{"formula": "Cs8Nb2O9", "sg": "P-1", "case": "O_i", "xc": "r2SCAN", "binding energy of one added O atom [eV]": 1.18, "volume that one added O atom takes up [Å³]": 25.3, "change of the cell's net moment with one O atom added [μB]": 0.00}
{"formula": "2H-CuScO2", "sg": "P63/mmc", "case": "interstitial O", "xc": "PBEsol", "binding energy of one added O atom [eV]": 0.35, "volume that one added O atom takes up [Å³]": 0.2, "change of the cell's net moment with one O atom added [μB]": 2, "size of the change of volume on adding one O atom [Å³]": 0.2}
{"formula": "GaGe3Hf5", "sg": "P63/mcm", "case": "O_i", "xc": "r2SCAN", "binding energy of one added O atom [eV]": 2.36, "volume that one added O atom takes up [Å³]": 13.5, "change of the cell's net moment with one O atom added [μB]": 0.00}
{"formula": "La4Gd2O9", "sg": "C2/m", "case": "interstitial O", "xc": "r2SCAN", "binding energy of one added O atom [eV]": -0.08, "volume that one added O atom takes up [Å³]": 6.7, "change of the cell's net moment with one O atom added [μB]": 0.00}